{"compound": "amorphous InGaZnO4", "system": "O atom (bonded to 1 Ga and 2 Zn at 1.79 to 1.93 Å), defect-free, quenched sample 5", "method": "LAK on r2SCAN geometries", "remark": "such values missed their lab check; a learned potential made the glass", "¹⁷O quadrupolar coupling constant C_Q [MHz]": 3.74}
{"compound": "amorphous InGaZnO_x (In/Ga/Zn molar ratio 3/1/2)", "system": "O atom (bonded to 3 In and 1 Zn; 1.91 Å from the defect) at interstitial H (charge -1; as a hydroxyl; nearest metals In at 2.3 Å, In at 2.4 Å, In at 2.4 Å, In at 2.8 Å and In at 2.9 Å)", "method": "r2SCAN", "remark": "such values missed their lab check; a learned potential made the glass; it may ionize in a larger cell; metals trap two of the electrons, and in HSE06 such forms are almost never as stable as charge +1", "¹⁷O quadrupolar coupling constant C_Q [MHz]": 2.99, "η (EFG)": 0.71}